First-principles data

[DFT (r2SCAN)] gallium arsenide, Ir_Ga defect, net spin 1 μB at charge +1 and 2 μB at charge 0 (remark: the spin is unsure; from an extrapolated curve; such barriers missed their lab check, and real ones can be far lower): classical barrier for electron capture at charge state +1 (configuration-coordinate diagram) = 0.35 eV, classical barrier for hole capture at charge state 0 (configuration-coordinate diagram) = 0.24 eV
[r2SCAN+rVV10] bare (0001) face of alpha-phase Al₂O₃, top Al atom (originally bonded to 3 O) carrying 3 Cl and 2 PEt3 (the surface has 3 H on its O atoms), 1.37 nm² cell (remark: a state may be metastable; crowded by its periodic images): QTAIM charge of the Al atom = 2.38 e, combined Bader charge of the ligands = -2.37 e, displacement of the Al atom away from the surface = 3.63 Å, number of bonds still linking the Al atom to the surface = 0
[r2SCAN+rVV10] (111) surface of silicon with one Cl atop every top-layer Si atom, etch step (*Si)3SiCl + F(g) → Si-F-Si, with the radical bridging the two atoms whose bond has parted (F• breaking the Si-Si back bond), 1.15 nm² cell (remark: its electronic state is in doubt): new silicon–fluorine bond length in the product = 1.72 Å
[ωB97M-V/C-PCM//B3LYP-D4] Si-O bond cleavage in the Si(OH)₃-OC₂H₅ cluster model of deposited SiO₂ by H₃PO₄ in aqueous solution, 3 further explicit waters, etchant at 1 mol/L, an alternative to the lowest path found, associative path (remark: this method missed its lab check): activation free energy at 25 °C (largest rise from the reactants or any earlier minimum) = 62.0 kJ/mol
[DFT (r2SCAN)] rhombohedral barium titanate, Mgᵢ defect (remark: this charge state isn't settled): minimum Mg–O interatomic distance in charge state +1 = 1.92 Å
[DFT (r2SCAN)] a-Ga-Zn-O (cation ratio Ga:Zn = 1:2), O atom (bonded to 1 Ga and 2 Zn; 3.28 Å from the defect) at an O vacancy holding one H (charge -1; as H on metal; the missing O was bonded to 3 Ga; nearest metals Ga at 1.5 Å, Ga at 1.9 Å, Ga at 2.0 Å, Zn at 2.5 Å and Zn at 3.4 Å) (remark: not checked against measurements; a learned potential made the glass; it may ionize in a larger cell; metals trap two of the electrons, and in HSE06 such forms are almost never as stable as charge +1; without the cell's charged background, about 0.2 eV higher per unit of positive charge; with the core hole its sign may differ): O 1s BE shift (initial state only) vs. mean O BE of the defect-free film = -0.18 eV, initial-state O 1s core-level binding energy shift relative to the same atom in the defect-free structure = -0.13 eV
[LAK ΔSCF on r2SCAN geometries] amorphous In-Zn oxide (In:Zn = 1:1), O atom (of a hydroxyl; neighbours Zn at 2.03 Å (which has 4 O), In at 2.22 Å (6 O), In at 2.41 Å (5 O); H at 0.980 Å; 0.98 Å from the defect) at interstitial H (charge +1; as a hydroxyl; nearest metals In at 2.4 Å, Zn at 2.4 Å, In at 2.7 Å, Zn at 2.7 Å and In at 2.7 Å) (remark: a learned potential made the glass; without the cell's charged background, about 0.2 eV higher per unit of positive charge): XPS chemical shift ΔEb of the O 1s level relative to its mean in the defect-free film = 1.76 eV
[LAK + Landauer transport] Ag at the (10-13)[1-210] symmetric tilt grain boundary in hcp Ru, substituting for Ru, 1.5 solute atoms per nm² (remark: the same calculation in r2SCAN missed its lab check on pure metals' clean boundaries; may not be converged): ΔγGB (specific resistance change from the clean GB) = 0.081 fΩ m², RA product = 0.399 fΩ m², mean reflection coefficient for electrons = 41.4 %, conductance per area from the Landauer formula = 1.037 ×10¹⁵ S/m²
[HISS] Si dangling bond (backed by two Si and one Ge) with added O near the interface of SiO2 on Si0.5Ge0.5(001) strained to Si, 0.8 Å into the Si0.5Ge0.5 from interface 2 (remark: one site in one model; the site was built around H, so may be tight; a lower structure may be missing; the passivant also bonds to other atoms; not checked against measurements): oxygen binding energy (positive when bound, relative to the free atom) for a charge-conserving reaction at q = -1 = 6.17 eV, Eb vs. free O atom (EF = EV of Si₀.₅Ge₀.₅, positive when bound) = 5.45 eV, O binding energy Eb (free-atom reference, positive if bound, EF at Si₀.₅Ge₀.₅ midgap) = 5.94 eV, binding energy with respect to free atomic oxygen for a Fermi level at the Si₀.₅Ge₀.₅ conduction-band edge (positive means favourable) = 6.17 eV
[DFT (r2SCAN)] cubic yttrium oxide, Si_Y–Ca_Y pair, in its lowest form at each charge (remark: not checked against measurements): algebraically smallest eigenvalue of Pij, the elastic dipole tensor, in the 0 charge state (positive if the crystal expands) = -12.4 eV, P2 (q = 0), elastic dipole tensor eigenvalue with P1 ≤ P2 ≤ P3 (positive for expansion) = -9.6 eV, largest eigenvalue of the defect force-dipole tensor at charge 0 (positive when the defect expands the lattice) = -6.9 eV
[harmonic transition-state theory on r2SCAN+rVV10//rev-vdW-DF2] reaction Ni(iPr-amd)2* → Ni(iPr-amd)* + iPr-amd* on Al/Ni-terminated NiAl(110) precovered with 0.6 iPr-amd per nm², 1.64 nm² cell, iPr-amd: N,N'-diisopropylacetamidinate (remark: the same calculation in rev-vdW-DF2 missed its lab check on clean surfaces' barriers; the layer rearranges into a higher form than its reference, and a lower one may exist; the barrier may be far too high, as the path may not begin at the reactant's lowest pose; the barrier may be far too high, as the top wasn't joined to the reactant; no saddle, as the path falls straight to the products; may be too fast, as any rise to the separated fragments isn't counted): log10(k1/s⁻¹), forward step, T = 200 °C = 3.3, log10(k1/s⁻¹), forward step, T = 300 °C = 4.8, log10(k1/s⁻¹), forward step, T = 400 °C = 5.9
[DFT (r2SCAN)] MoSi2 in I4/mmm, free-standing 2.94 nm thick (110) film, 13 atomic layers, with 5.6 H atoms/nm² adsorbed in an ordered layer on the top face: relaxed interlayer spacing d_1,2 (layers numbered from the top) = 2.255 Å, relaxed interlayer spacing d_2,3 (layers numbered from the top) = 2.273 Å, relaxed interlayer spacing d_3,4 (layers numbered from the top) = 2.264 Å
[DD-r2SCAN] indium phosphide, In_P defect, net spin 0 μB at charge +4 and 1 μB at charge +3 (remark: one charge is never the lowest (negative U)): transition level (+4/+3) above Ev = 0.29 eV, transition level (+4/+3) below Ec = 1.19 eV
[PBEsol on rescaled r2SCAN geometries] cubic cobalt aluminide in #221, V_Al–Br complex, Br next to 8 Co and 6 Al, including the vacancy's formation, Br taken from Br2 gas, removed Al referred to the pure element (remark: not checked against measurements; run without spin, though r2SCAN would give the crystal moments): energy of solution ΔE_sol (ZPE not included) = 4.89 eV, ZPE-corrected solution energy (ZPE from r2SCAN) = 4.90 eV
[optB88-vdW//rev-vdW-DF2] reaction Zr(C2H5)Cp2Cl* → Zr(C2H4)Cp2Cl* + H* on Al-terminated D023-ZrAl3(110) (remark: this method puts whole depositions too far uphill): reaction energy at infinite separation of the adsorbed species = -0.11 eV
[DFT (r2SCAN)] TaC in Fm-3m, Bi migration by the vacancy mechanism, on Ta's site, paired with a vacancy of Ta (remark: not checked against measurements): impurity–vacancy binding energy (positive if attractive) = 0.12 eV